First-principles data

DFT-r2SCAN gives C₉H₁₁AlN₂ [C2/m] a r2SCAN gap without the coupling of 3.09 eV.

DFT-r2SCAN predicts that SnHfF₆ [C2/m] has a volume of 21 Å³/atom.

DFT-r2SCAN gives PuScBa₂O₆ [P1̄] an energy above hull of 0.0 meV/atom, a cohesive energy of 6.22 eV/atom, a density of 7.23 g/cm³ and a formation energy with spin-orbit coupling of -3.419 eV/atom.

r2SCAN+rVV10 gives Bi₂RhCa [Cmcm] a states at Fermi level with spin-orbit coupling of 0.31 per eV per atom.

r2SCAN+U gives SnNiSbO₆ [C2/c] a net magnetic moment of 0.0 μB/atom.

r2SCAN + SOC gives K₅Br₄F [I4/mmm] a valence spin splitting of 0.00 meV, a valence spin splitting coefficient α of 0.00 eV Å, a conduction spin splitting of 0.00 meV and a conduction spin splitting coefficient α of 0.00 eV Å.

DFT-r2SCAN predicts that BaPdZn3 [Cmcm] has a resistivity times mean free path along worst axis of 30.9 ×10⁻¹⁶ Ω m².

DFT-r2SCAN predicts that SnIrLu [P6̄2m] has a mean Bader charge (Lu) of 1.67 e, a mean Bader charge (Ir) of -1.81 e and a mean Bader charge (Sn) of 0.13 e.